Computed values

formula; symmetry; theory; result
Ca2YPd2; P4/mbm; r²SCAN; "optical reflectivity R at 450 nm 44 %; optical reflectivity R at 550 nm 49 %; optical reflectivity R at 633 nm 56 %; optical reflectivity R at 650 nm 56 %"
C32H36Cl2N4O4Ru; P-1; r2SCAN+rVV10; effective mass of holes at 3° to the b-axis 41 m_e